First-principles data

According to transition-state theory on rev-vdW-DF2//r2SCAN+rVV10, the reaction [C4H9S]* + Hf(NMe2)4 → NMe2* + [C4H9S]Hf(NMe2)3 (Hf(NMe2)4 = tetrakis(dimethylamido)hafnium) at a full inhibitor layer of butanethiol (bound by BuSH → C4H9S* + ½ H2; 5.6 per nm²), less one molecule per cell, on bare TiN(100) (1.78 nm² cell, gas at 10 Pa) (remark: not checked against measurements; from a constrained structure, not a true saddle; the reference layer relaxed to a lower form; with estimated vibrations) has a log10 of the reaction probability per surface collision at 250 °C of -41.4.
According to scalar-relativistic ωB97M-V, an isolated neutral Ar–Cr atom pair (spin treatment: unrestricted, state: lowest found) (remark: unlike r2SCAN's) has a net unpaired electron count at an internuclear distance of 0.7 Å of 0.00, a net unpaired electron count at an internuclear distance of 1.8 Å of 4 and a net unpaired electron count at an internuclear distance of 2 Å of 4.
At the rev-vdW-DF2 level, NH3* on Al-terminated RuAl(100) shows a change in zero-point vibrational energy (ZPVE) upon adsorption of 0.1 eV, an adsorbate net charge from Bader charge analysis of -0.08 e, a Δφ on adsorption at 1.07 nm² per adsorbate of -0.74 eV and an upper end of the adsorbate's harmonic vibrational spectrum of 3430 cm-1.
According to ωB97X-D3(BJ), gaseous Zn(SiMe3)2 (name: bis(trimethylsilyl)zinc) has a Zn–Si interatomic distance (central atom to ligand) of 2.396 Å and a silicon–zinc–silicon angle of 180 °.
According to r2SCAN meta-GGA, Ta3B4 (space group No. 71) (r²SCAN geometry, a < b < c setting) has a Sharvin conductance per unit area through the (111) plane of 0.722 ×10¹⁵ S/m².
According to HSE06 on r2SCAN geometries, an In atom (bonded to 6 O at 2.15 to 2.28 Å) in amorphous InGaZnO4 (melt-quench model no. 1, without defects) (remark: such values missed their lab check, which had only other elements; a learned potential made the glass) has a C_Q(¹¹⁵In) of -143 MHz.
At the PBEsol (partly with r2SCAN force constants) + T-matrix and Boltzmann transport level, Ce on C's site in C (space group Fd-3m) (charge +2, no free-carrier scattering, 1e20 defects/cm³) (remark: the same calculation in r2SCAN missed its lab check on dopants that give free carriers; from a small supercell, whose images affect the defect strongly) shows a mean phonon scattering rate at 4 THz due solely to defect-induced IFC changes of 0.44 ns⁻¹, a mean phonon scattering rate at 6 THz due solely to defect-induced IFC changes of 2.3 ns⁻¹, a mean phonon scattering rate at 8 THz due solely to defect-induced IFC changes of 8.3 ns⁻¹, a mean phonon scattering rate at 12 THz due solely to defect-induced IFC changes of 89 ns⁻¹, a mean phonon scattering rate at 16 THz due solely to defect-induced IFC changes of 200 ns⁻¹ and a mean phonon scattering rate at 24 THz due solely to defect-induced IFC changes of 140 ns⁻¹.
According to HSE06 hybrid DFT, Cr incorporated on the In sublattice (Cr_In) in cubic In2O3 (In site with O coordination number 6 and average bond distance 2.19 Å, supercell moment 2 μB for charge +1, 3 μB for charge 0, metastable atomic arrangement for charge 0) (remark: such energies were too low in their lab check) has a vertical photoionisation energy for electron release from charge state 0 of 2.09 eV.
According to r2SCAN+rVV10//rev-vdW-DF2, a layer of Cl adatoms on the Si-terminated C49-TiSi2(021) surface (a < c < b setting) (cell cross-section 1.36 nm^2) (remark: not checked against measurements; the surface itself rearranges; may be far too high, as forms that rebuild the surface were set aside) has a mean energy of formation per adsorbate from Cl2(g) at 12.5 per nm² of -1.83 eV.
According to LDA on r2SCAN+rVV10 geometries, a free-standing (110) slab of polar orthorhombic (Pca21) Hf0.5Zr0.5O2 with 8 cation layers ([001] polar axis, Hf and Zr on alternating atomic planes, HCl adsorbed on both surfaces at 3 per 37 Å² each) (remark: not checked against measurements) has a surface energy (mean of both faces, relative to the crystal and free HCl at 0 K) of -0.66 J m-2, an energy with respect to the bulk monoclinic (P21/c) phase and isolated HCl at 0 K of -146.8 meV per cation, an energy of the parent bulk crystal relative to the bulk monoclinic (P21/c) phase of 43.9 meV per cation and an average adsorption energy E_ads per HCl molecule, referenced to the clean slab (negative if favourable) of -1.875 eV.
According to r2SCAN meta-GGA, interstitial Pt diffusion in Ti5Si3 (space group No. 193) (remark: not checked against measurements) has a migration barrier Em (∥ [001]) of 0.45 eV, an Em (3D) of 2.87 eV and a formation energy of the highest transition state for Pt migration, referenced to bulk Pt of 0.64 eV.
At the r2SCAN-D4//ωB97X-D3(BJ) level, the abstraction HfI4(g) + SiH3(g) → HfI3(g) + SiH3I(g) (remark: the same calculation in ωB97M-V missed its lab check on transition metals' reaction enthalpies; strong spin-orbit coupling is left out) shows a 298 K reaction enthalpy of 47.6 kJ/mol.
According to r2SCAN+rVV10, bis(ethylcyclopentadienyl)ruthenium adsorbed on a full inhibitor layer of acetylacetone (enol) (bound by Hacac → C5H7O2* + ½ H2; 2.7 per nm²) on bare Cu(111) surface (simulation cell cross-section 1.48 nm²) (remark: not checked against measurements) has an energy of molecular adsorption, with negative values meaning bound of -0.71 eV.
According to a collision-limit estimate on r2SCAN-D4//PBE0-D3(BJ), the gas-phase reaction AlMeCl2(NCMe) → AlMeCl2 + MeCN (NCMe: acetonitrile) (remark: not checked against measurements) has an upper bound on log10(k∞/s⁻¹) at 200 °C of 5.7, an upper bound on log10(k∞/s⁻¹) at 300 °C of 7.7 and an upper bound on log10(k∞/s⁻¹) at 400 °C of 9.1.
According to r2SCAN-D4//ωB97X-D3(BJ), the gas-phase dissociative ionization e⁻ + WOF4(NHMe2) → WOF4 + HNMe2⁺ + 2 e⁻ (remark: not checked against measurements) has a thermodynamic energy threshold E_thr at 0 K of 9.14 eV.
At the HSE06-D3(BJ)//r2SCAN+rVV10 level, bis(cyclopentadienyl)cobalt adsorbed on a full inhibitor layer of bis(dimethylamino)dimethylsilane (bound by SiMe2(NMe2)2 + H* → SiC4H12N* + C2H7N; 0.7 per nm²) on model SiOCH: methylated a-SiO2, 2.8 Si-CH3 nm⁻², 1.4 OH nm⁻² (simulation cell cross-section 1.45 nm²) (remark: not checked against measurements; one patch of a glass that a learned potential made; the slab may have a lower form) shows an energy of molecular adsorption, with negative values meaning bound of -0.68 eV.
At the PBEsol (partly with r2SCAN force constants) + T-matrix and Boltzmann transport level, Ga incorporated on the B sublattice (Ga_B) in zincblende BP (space group No. 216) (with 1 × 10²⁰ cm⁻³ of charge-neutral defects) (remark: the same calculation in r2SCAN missed its lab check) shows a lattice thermal conductivity at 300 K with defect scattering from the mass difference only of 179 W/(m K) and a lattice thermal conductivity at 300 K with defect scattering from force-constant changes only of 315 W/(m K).
According to harmonic transition-state theory on optB88-vdW//rev-vdW-DF2, the reaction Ru(cyclo[C(CHCH3)CHCHCHCH])* → Ru* + cyclo[C(CHCH3)CHCHCHCH]* on Ru(0001) (remark: the same calculation in rev-vdW-DF2 missed its lab check on barriers; the barrier may be too low, as DFT didn't follow the whole path) has a log10 kf(200 °C) in s⁻¹ of 8.1, a log10 kf(300 °C) in s⁻¹ of 8.9, a log10 kf(400 °C) in s⁻¹ of 9.6 and a log10(k_rev/s⁻¹) at 300 °C, per site at unit coverages of 4.5.
At the GGA-PBEsol level, CoSi2 (space group No. 225) (fluorite, sheared on the (001) plane in the [100] direction, all other stresses relaxed to zero) (remark: past the first instability in r2SCAN) shows a true shear stress τ at γ = 21% of 9.63 GPa, a true shear stress τ at γ = 24.5% of 10.7 GPa, a true shear stress τ at γ = 27.1% of 11.8 GPa, a true shear stress τ at γ = 28% of 11.7 GPa, a true shear stress τ at γ = 28.9% of 11.3 GPa and a true shear stress τ at γ = 29.8% of 10.8 GPa.
According to ωB97X-D3(BJ), gaseous TaCl4 has a μ_tot of 0.01 D.
At the r2SCAN meta-GGA level, Sr-substituted polar orthorhombic ZrO2 with Sr on 3.12% of cation sites and 1.56% of the O sites vacant to compensate it ((001) film, +1% epitaxial strain, one Zr31SrO63 SQS supercell) (remark: not checked against measurements) shows a unit-cell parameter a of 5.350 Å, a b of 5.128 Å and a cell parameter c of 5.091 Å.
At the r2SCAN meta-GGA level, wurtzite AlN with Be on 8.33% of the cation sites and O on 8.33% of the anion sites (stress-free, one quasi-random Al44Be4N44O4 cell) (remark: the same calculation in r2SCAN+rVV10 missed its lab check) shows a kt^2 of 7.3 %.
According to rev-vdW-DF2, an ordered monolayer of the alkyne C10H18 (R-C≡CH → RCC* + ½ H2, R = octyl) on bare Mo(110) (4.77 molecules per nm², 1 per cell) has a total number of gauche linkages in the tails of 0 per cell, a mean number of adsorbate–substrate bonds of 6 per molecule and an average C–Mo bond length (molecule–surface) of 2.22 Å.
At the r2SCAN+rVV10 level, a surface Si atom (bonded to O and 2 Si, and to C of the adsorbate; 1.4 Å below the adsorbate-free surface's top heavy atom) beside reacted CO (inserted into a surface Si-Si bond) on OH/H-terminated Si(100)-(2×1) (one of each per dimer, all OH on the same side of the dimer row) (coverage 0.85 × 10¹⁴ cm⁻²) (remark: other products may be lower) shows a bonded Si–O distance of 1.65 Å, a shortest Si-Si bond distance of 2.35 Å, a largest bond length d(Si–Si) of 2.36 Å and a distance from surface Si to the bonded C atom of the adsorbate of 1.95 Å.
According to ωB97X-D3(BJ), gaseous B(O)H (name: hydridooxoboron) has a zero-point energy correction of 0.394 eV.
At the HISS level, interstitial Ti in beta-Si3N4 (space group P63/m) (net spin 2 μB at charge 0 and 1 μB at charge -1, in a metastable form at charge -1) (remark: one charge is never the lowest (negative U)) shows a generalized coordinate change ΔQ, charge states 0/-1 of 1.26 amu^½ Å and a maximum displacement of any atom between the q = 0 and q = -1 geometries of 0.08 Å.
At the RPBE on rescaled r2SCAN geometries level, a freestanding (001) thin film (t = 1.95 nm) of WSi2 (space group No. 139) (15 atomic layers thick, Si surface and W subsurface layers on each side, 1.29 Å apart before relaxation) shows a N(EF) of 0.214 states/(eV atom).
At the B3LYP-D4/C-PCM level, the second transition state for Ga–Sb bond cleavage in GaCl2(H2O)-SbH2 (GaSb cluster model) by HF in aqueous solution (3 further explicit waters, etchant at 1 mol/L, a path on which the metal first binds the new group; at this point: H transfer) shows a Ga–Sb_LG distance (LG: leaving group) of 2.620 Å and an imaginary frequency (absolute value) of 502 cm-1.
According to HSE06 hybrid DFT, F on O's site in rutile TiO2 (space group P42/mnm) (remark: a further charge may be stable; this method missed its lab check) has a maximum stable charge state of 1 e and a lowest thermodynamically stable charge state of 0.00 e.
At the r2SCAN-D4//PBE0-D3(BJ) level, the gas-phase reaction Si(NH2)3(NMe2) → Si(NH2)2(NMe2) + NH2 (remark: not checked against measurements) shows a ΔH_diss(298 K) of the bond of 439.3 kJ/mol.
At the r2SCAN-D4//ωB97X-D3(BJ) level, dissociative electron attachment to gas-phase Hf(SH)3 forming SH⁻ and Hf(SH)2 (remark: not checked against measurements) shows a thermodynamic energy threshold E_thr at 0 K of 1.92 eV.
According to HISS, V_O near the orthorhombic Hf0.5Zr0.5O2(100)/amorphous SiO2 interface (0.6 Å from interface 1 in a-SiO2, coordinated by 1 Hf and 1 Si) (remark: one site in one model; a metastable level in HSE06; the same calculation in HSE06 missed its lab check) has a defect charge transition energy (+1/0) above the valence band edge of orthorhombic Hf0.5Zr0.5O2 of 3.52 eV.